DFT results

[r²SCAN+rVV10] Ba7TeSe5 (space group Cmcm), (001) surface, ending in half a plane of BaTe over Ba: mean tensile surface stress (τ_11 + τ_22)/2 = 0.0 N/m
[r²SCAN] zirconium iron phosphide ZrFe5P3 (space group Pnma), (100) facet, terminated by 2 Fe over Fe: WF = 4.4 eV
[HSE06] Cu2ZnGeTe4 (space group I-4), Li on Zn's site: acceptor ionization energy (−/0) = 0.02 eV, (−/0) level's depth below the conduction band minimum = 0.53 eV
[r²SCAN+U] orthorhombic LaTiO3 (space group Pnma), neutral O vacancy, site 4c at 0.49 0.25 0.58, O-rich: change in net magnetic moment = 0.0 μB
[r²SCAN with HSE06 band edges] HP2-silicon disulfide, titanium incorporated on the silicon sublattice (TiSi), 4e site (0.37, 0.13, 0.0): emission bandwidth at room temperature for hole capture by a center of charge -1 = 0.37 eV
[r²SCAN] In2Si0.2Ge1.8O7 (space group C2/m), random alloy: average volume per atom = 13 Å3/atom
[r²SCAN] scandium gold silicide ScAuSi (space group P-6m2), (0001) facet, terminated by Au over Si: WF = 4.5 eV
[r²SCAN+U] CoLa2Ba2Te2O12 (space group R-3), (01-15) facet, terminated by LaO2 over Ba, from the bulk band edges: electron affinity χ = 1.8 eV
[r²SCAN] Ba-Mg-Ag compound BaMg6Ag4 (space group P-6m2), (10-10) facet, terminated by half a layer of Ba over 2 Mg: WF = 2.6 eV
[r²SCAN with HSE06 band edges] sodium monophosphide (space group P212121), phosphorus vacancy defect (VP), Wyckoff position 4a at (0.15, 0.18, 0.12), chemical potentials most favourable to the defect: formation energy in the +1 charge state with the Fermi level at the valence band maximum = 0.30 eV
[r²SCAN] CaPt2 (space group P63/mmc), dilute Mn solute (remark: it replaces Pt; with a chemical potential of -0.75 eV for the replaced atom): solution energy E_sol (elemental solute reference) = -0.67 eV
[HSE06] zincblende zinc sulfide, Zr_i migration, 2+ charge state (remark: this method missed its lab check): activation energy for 3D migration = 0.81 eV
[r²SCAN with HSE06 band edges] FeSi4P4 (space group P1), arsenic incorporated on the phosphorus sublattice (AsP), Wyckoff position 1a at (0.63, 0.4, 0.12), chemical potentials most favourable to the defect: E_form (E_F at midgap) = 0.25 eV
[DD-RSH-CAM] strontium tantalum nitride Sr2TaN3 (space group C2/c), tungsten incorporated on the tantalum sublattice (WTa): (0/+) level relative to the valence band maximum = 3.15 eV, donor ionization energy (0/+) = 0.85 eV, acceptor ionization energy (−/0) = 3.50 eV, (−/0) level's depth below the conduction band minimum = 0.50 eV
[r²SCAN+rVV10 with HSE06 band edges] gallium aluminum antimonide Ga2AlSb3 (space group I-4m2), gallium-on-aluminum antisite defect (GaAl), at the defect's most favorable μ limit: formation energy in the 0 charge state with the Fermi level at the valence band maximum = -0.03 eV, formation energy in the -1 charge state with the Fermi level at the valence band maximum = 1.82 eV
[HSE06] scandium(III) sulfide (space group P-1), phosphorus incorporated on the sulfur sublattice (PS), Wyckoff site 2i, x = 0.01, y = 0.71, z = 0.88 (remark: further charges may be stable): (−/+) level relative to the valence band maximum = 0.74 eV, (−/+) level's depth below the conduction band minimum = 1.49 eV
[r²SCAN+rVV10 with HSE06 band edges] strontium aluminum selenide SrAl2Se4 (space group Cccm), lithium incorporated on the strontium sublattice (LiSr) (remark: further charges may be stable): ZPL position for electron capture by a center of charge 0 = 3.49 eV, relaxation energy for electron capture in charge state 0 = 0.41 eV, mean energy of the phonons coupled to electron capture by a center of charge 0 = 33 meV, HR factor S, lower limit (e⁻ capture, charge state 0) = 12.2, classical barrier for nonradiative electron capture in the 0 charge state = 5.78 eV, PL band maximum ħω_max for radiative capture of a CBM electron in charge state 0 = 3.08 eV
[HSE06] zirconium silicate (space group I41/amd), aluminum-aluminum pair (AlSi–AlSi) (remark: Al_Si–Al_Si(+2) can rearrange into a lower defect; the host may rearrange around Al_Si–Al_Si(+2)): pairing energy for (Al_Si–Al_Si)^{2+} from Al_Si^{+} + Al_Si^{+} (> 0 is attractive) = 0.93 eV
[r²SCAN with HSE06 band edges] strontium yttrium gallium oxide Sr6Y2Ga4O15 (space group C2), magnesium incorporated on the yttrium sublattice (MgY), at the defect's most favorable μ limit: E_form (E_F at midgap) = -0.09 eV
[r²SCAN+rVV10] Al4CdSb4S (space group R3m), (11-20) facet, terminated by Al4CdSb4S over Al4CdSb4S, from the bulk band edges: E_vac − E_VBM = 5.1 eV
[r²SCAN with HSE06 band edges] tungsten trioxide (space group P21/c), phosphorus incorporated on the oxygen sublattice (PO), crystallographic site 4e at (0.25, 0.18, 0.49), synthesis conditions most favoring the defect (remark: further charges may be stable): formation energy in the +3 charge state with the Fermi level at the valence band maximum = -2.99 eV
[r²SCAN with HSE06 band edges] barium cadmium tantalate (space group P-3m1), tantalum vacancy defect (VTa): emission bandwidth at room temperature for hole capture by a center of charge -2 = 0.75 eV
[r²SCAN] Mg-In-Sn compound MgIn2Sn (space group P4mm), (001) facet, terminated by In over Mg: WF = 4.2 eV
[r²SCAN+U] FeAlO5P (space group P21/c), (100) facet, terminated by Fe over O, from the bulk band edges: E_vac − E_VBM = 6.2 eV